Simulation summary

| Formula | System | Theory | Remark | E_ads of the molecule (negative = bound) [eV] |
|---|---|---|---|---|
| amorphous HfO2 with 6.7 OH per nm² | butyl(dimethylamino)dimethylsilane adsorbed, 1.19 nm² cell | optB88-vdW//r2SCAN+rVV10 | not checked against measurements; crowded by its periodic images; one patch of a glass that a learned potential made | -1.50 |
| hydroxylated monoclinic ZrO2(-111), with 4.5 bridging OH per nm² | MoCl5 adsorbed on a full inhibitor layer of butanethiol (bound by BuSH + OH* → C4H9S* + H2O; 3.0 per nm²), 1.33 nm² cell | HSE06-D3(BJ)//r2SCAN+rVV10 | not checked against measurements | -2.66 |
| amorphous SiO2 with 4.1 OH per nm² | bis(cyclopentadienyl)dimethylhafnium adsorbed on a full inhibitor layer of butylphosphonic acid (bound by BuPO3H2 + OH* → PC4H10O3* + H2O; 3.4 per nm²), less one molecule per cell,, 1.45 nm² cell | optB88-vdW//r2SCAN+rVV10 | not checked against measurements; one patch of a glass that a learned potential made; the slab has a lower form | -1.14 |
| clean W(110) | dicarbonyl(methylcyclopentadienyl)(nitrosyl)molybdenum adsorbed on a full inhibitor layer of acetic acid (bound by AcOH → C2H3O2* + ½ H2; 7.4 per nm²), slab cell with a surface area of 1.48 nm² | r2SCAN+rVV10 | not checked against measurements | -0.53 |
| bare Cu(111) | methoxo(methyl)bis(methylcyclopentadienyl)hafnium adsorbed on a full inhibitor layer of butanethiol (bound by BuSH → C4H9S* + ½ H2; 6.1 per nm²), less one molecule per cell,, 1.48 nm² cell | optB88-vdW//r2SCAN+rVV10 | not checked against measurements | -0.95 |
| clean TiN(100) | tricarbonyl(trimethylenemethane)ruthenium adsorbed on a full inhibitor layer of hexanethiol (bound by HexSH → C6H13S* + ½ H2; 5.6 per nm²), slab cell with a surface area of 1.78 nm² | optB88-vdW//r2SCAN+rVV10 | not checked against measurements; its electronic state is in doubt | -0.41 |
| amorphous Al2O3 surface bearing 7.2 OH groups per nm² | tricarbonyl(trimethylenemethane)ruthenium adsorbed, slab cell with a surface area of 1.11 nm² | optB88-vdW//r2SCAN+rVV10 | not checked against measurements; one patch of a glass that a learned potential made; the slab has a lower form | -0.90 |
| β-Si3N4(0001) with 6.0 OH/nm² and 6.0 NH/nm² | tricarbonyl(trimethylenemethane)ruthenium adsorbed, slab cell with a surface area of 1.50 nm² | r2SCAN+rVV10 | not checked against measurements; the slab has a lower form | -0.66 |
| clean Ru(0001) | HfCl4 adsorbed on a full inhibitor layer of aniline (bound by aniline → C6H6N* + ½ H2; 1.9 per nm²), slab cell with a surface area of 1.57 nm² | optB88-vdW//r2SCAN+rVV10 | not checked against measurements | -2.80 |
| Cu2O(100) with 5.6 bridging OH per nm² (a model of copper's native oxide) | tricarbonyl(trimethylenemethane)ruthenium adsorbed on a full inhibitor layer of 3-hexyne (bound by hexyne + H* → C6H11*; 2.8 per nm²), less one molecule per cell,, 1.43 nm² cell | rev-vdW-DF2//r2SCAN+rVV10 | not checked against measurements | -0.66 |
| clean Mo(110) | MoO2Cl2 adsorbed on a full inhibitor layer of acetylacetone (enol) (bound by Hacac → C5H7O2* + ½ H2; 3.3 per nm²), less one molecule per cell,, slab cell with a surface area of 1.54 nm² | rev-vdW-DF2//r2SCAN+rVV10 | not checked against measurements; its electronic state is in doubt | -2.80 |